Simulation summary

At the r2SCAN+rVV10 level, a surface Si atom (bonded to 3 N, and to Cl of the adsorbate; 0.3 Å above the adsorbate-free surface's top heavy atom) beside intact adsorbed SiH2Cl2 on bare β-Si3N4 (10-10) surface (surface coverage 0.76 nm⁻²) (remark: at best metastable, as a reacted form is lower) shows a shortest Si–N bond length of 1.65 Å, a max. Si-N bond distance of 1.69 Å and a Si–Cl bond length to the adsorbate of 2.26 Å.